methylated amorphous SiO2 (a model of SiOCH), with 2.8 Si-CH3 and 1.4 OH per nm², reaction O-H* + PH3 → O-PH2* + H2, 1.45 nm² cell, gas at 10 Pa
functional: transition-state theory on ωB97M-V//r²SCAN+rVV10
remark: r2SCAN+rVV10 missed its lab check on sticking probabilities; one patch of a glass that a learned potential made; the slab may have a lower form
log10 of the site-normalized net reaction rate in s⁻¹ at 150 °C, with competing channels neglected: -31.5
log10 of the site-normalized net reaction rate in s⁻¹ at 250 °C, with competing channels neglected: -25.2
log10 of the site-normalized net reaction rate in s⁻¹ at 350 °C, with competing channels neglected: -21.0
log10 of the site-normalized net reaction rate in s⁻¹ at 450 °C, with competing channels neglected: -17.9

bare Cu(111) surface, reaction Hf(NMe2)4 → C8H23HfN4* + H* (by C-H scission; Hf(NMe2)4 = tetrakis(dimethylamido)hafnium) at a full inhibitor layer of 3-hexyne (bound by hexyne → C6H9* + ½ H2; 2.7 per nm²), less one molecule per cell,, 1.48 nm² cell, gas at 10 Pa
functional: transition-state theory on optB88-vdW//r²SCAN+rVV10
remark: not checked against measurements; an unconfirmed saddle; assumes that the H is carried off; the inhibitors move aside, over an unknown barrier; with estimated vibrations
log10 of the site-normalized net reaction rate in s⁻¹ at 150 °C, with competing channels neglected: -6.3
log10 of the site-normalized net reaction rate in s⁻¹ at 250 °C, with competing channels neglected: -6.2
log10 of the site-normalized net reaction rate in s⁻¹ at 350 °C, with competing channels neglected: -6.0